Simulation summary

At the DFT (r2SCAN) level, CdAl4P4Te in R3m (-1% uniaxial strain along [11-20]) shows a mean transverse strain of 0.248 %.

At the DFT (r2SCAN) level, Ge9Si7 in No. 156 (uniaxially strained by +0.8% along [0001]) shows a mean transverse strain of -0.091 %.